First-principles data

monoclinic zirconium dioxide (#14), (C_O–Cl_O) defect complex, charge -2, spin 1/2, on the O site with 4 Zr at a mean 2.21 Å and the O site with 3 Zr at a mean 2.09 Å, about C1 symmetry, nucleus: Zr with 7 O at 2.06 to 2.29 Å, 5.55 Å from the atom with the most spin | PBEsol on HSE06 geometries (remark: not checked against measurements) | quadrupole coupling eQVzz/h of ⁹¹Zr: -24.9 MHz